Simulation summary

Within transition-state theory on HSE06-D3(BJ)//r2SCAN+rVV10 (no better than guessing on published processes), the initial uptake of SiHCl3 with no inhibitor on clean germanium (100) with p(2×2) buckled dimers versus amorphous SiO2 with OH groups at a density of 4.1 nm⁻² (precursor pressure of 10 Pa) (remark: r2SCAN+rVV10 missed its lab check on sticking probabilities; first steps on ideal surfaces, not a film's selectivity; one patch of a glass that a learned potential made; the limits are for a further step that takes 1 s or no time; the slab has a lower form; this approach missed its lab check on selectivity) is found to have a decadic logarithm of the rate of uptake on adsorbate-free Ge normalised to that on SiO2 (lower bound, 500 °C) of 2.4, a decadic logarithm of the rate of uptake on adsorbate-free Ge normalised to that on SiO2 (lower bound, 600 °C) of 0.9, an upper bound on log10 of the ratio of the uptake rate on bare Ge to that on SiO2 at 500 °C of 3.7 and an upper bound on log10 of the ratio of the uptake rate on bare Ge to that on SiO2 at 600 °C of 3.5.